Within a mean-field microkinetic model on rev-vdW-DF2 (worse than guessing on published processes), thermal ALD of Ru on Ru(0001) from RuOF4, then SiH(CH3)3 (doses: 10 Pa for 2 s then 100 Pa for 10 s, with 5 s purges) (remark: this model missed its lab check; some by-products' volatility is assumed; no growth of Ru, with solid C favoured; that may be false, as this functional puts deposition too far uphill) is found to have a net number of Ru atoms deposited per unit area per cycle at 200 °C of 0.00 atoms/nm².